First-principles data

HSE06 hybrid DFT gives the H_i–N_i pair in baddeleyite-type hafnia (charge +1, spin 1/2, about C1 symmetry, nucleus: Hf with 7 O at 2.05 to 2.33 Å and 1 N at 2.18 Å, 2.18 Å from the atom with the most spin) (remark: this charge is never the stable one; the isotropic part lacks core polarization) a ¹⁷⁷Hf isotropic hyperfine parameter a_iso of -12.4 MHz and an axial part (A∥ − A_iso)/2 of the ¹⁷⁷Hf hyperfine tensor of 0.39 MHz.